Simulation summary

r2SCAN meta-GGA predicts that Ta incorporated on the Si sublattice (TaSi) in 4H-SiC (4H host, defect of charge +1 at the Si site having 4 C atoms between 1.88 and 1.89 Å away) (remark: such values missed their lab check) has a mean C 1s BE shift vs. defect-free bulk in the initial-state approximation (3 atoms 2.0 Å from the defect centre, lower-valued of 2 groups at this distance) of 0.44 eV, an initial-state ΔE_B(C 1s) w.r.t. perfect crystal (one atom at r = 2.0 Å from defect center, higher-valued of 2 site types at this r) of 0.49 eV and a C 1s binding energy shift relative to defect-free bulk in the initial-state approximation (single atom 3.1 Å from the defect centre) of 0.68 eV.